First-principles data

Task: estimate the rVV10 result for WNbS2Se2 (P-6m2) (using the WVS2Se2 cell parameters).
Answer: lowest zone-center optical phonon frequency (negative if imaginary) 24.80 cm⁻¹

Task: estimate the DFT-HSE06 result for Ba2AgCu (R3m) (biaxially strained by -3% in the (11-20) plane, cell otherwise fixed).
Answer: lowest zone-center optical phonon frequency (negative if imaginary) 47.49 cm⁻¹

Q: What does DFT-r2SCAN give for LiAgAl2Se4 (I-42m) (+5.4% shear strain between [110] and [001])?
A: The lowest zone-center optical phonon frequency (negative if imaginary) is 56.09 cm⁻¹, the average high-frequency dielectric constant is 5.298 and the polarization-averaged long-wavelength refractive index is 2.302.

Q: What does r2SCAN+D3(BJ) give for N (P6_3/mmc)?
A: The lowest zone-center optical phonon frequency (negative if imaginary) is -44.74 cm⁻¹.